Simulation summary

Crystal	Space group	Case	Method	Result
Ti6Al2O	Fm-3m	on the lattice of Ti6In2O	vdW-DF-cx	computed band gap 0.00 eV
MgCd5S2Te4	#156	-	PET-OMat-S (machine-learned potential)	C44 11.69 GPa; Poisson's ratio (Hill) 0.344; longitudinal wave speed c_L in a polycrystal 3.375 km s⁻¹; transverse acoustic velocity v_T in polycrystalline form 1.644 km s⁻¹; Debye temperature derived from elastic moduli 172.6 K